Simulation summary

Compound  Case  Theory  Remark  Stretching force constant between N and Ga (the 4 nearest Ga) [eV/Å²]
zinc blende gallium antimonide  nitrogen on the antimony site (N_{Sb}), charge state q = 0  DFT (PBEsol)  the host's gap nearly or wholly closes in this functional; sensitive to a small gap between the defect's levels  3.4